Calculated properties

formula & symmetry & system & method & remark & result \\
\hline
BaOsCoO6 & P312 & (11-20) face, 5.1 Å film & HSE06 hybrid DFT & - & magnetic moment 0.3 μB/atom \\
TaNi & P4/nmm & - & optB86b-vdW & doubtful: it includes the strain energy of another functional's geometry & formation energy -0.3 eV/atom \\
Cs2PSe5 & P-1 & Te replacing P, 1 in 4 & mTASK & - & net spin moment of the cell 0.997 μB; largest spin moment on one atom 0.297 μB \\
VZn3Ga3 & R-3m & neutral vanadium on the Zn site, 28-atom cell, from the pure elements & r2SCAN meta-GGA & doubtful & formation energy 0.7 eV \\